When tetragonal NbCo$_3$Ge$_2$ (space group P4/mmm) is calculated with PBEsol, the DOS within ~0.2 eV of E$_F$ is 0.741 states/eV per atom, the DOS spin polarization near E$_F$ is 4.29 % and the largest local magnetic moment (spin contribution) is 0.434 Bohr magnetons. When tetragonal Nb$_7$Si (space group I4/mmm) is calculated with r²SCAN, the DOS within ~0.2 eV of E$_F$ is 1.060 states/eV per atom. We ran HSE06 on trigonal PbMn$_2$F$_6$ (space group P-31m) and found that its calculated band gap is 4.51 eV. We ran DD-r2SCANH on Li2TlAsS4 (space group I-42m) (+0.5% biaxial strain in the (100) plane) and found that its E$_{onset}$ (α = 10 μm⁻¹) is 4.218 eV, its reflectance R at λ = 589 nm is 16.65 %, its refractive index at a wavelength of 589 nm is 2.379, its absorption index k at 589 nm is 0.000, its refractive index at a wavelength of 193 nm is 2.479 and its absorption index k at 193 nm is 1.426.